DFT results

Q: What does PBEsol give for ordered Ba0.25Sr0.75O2 (Immm, no. 71)?
A: The conduction-band effective mass is 0.60 m_e.

Q: What does r²SCAN give for the (110) facet of Ag2Ta3 (I4/mmm, no. 139) (7.1 Å film)?
A: The work function φ is 4.6 eV.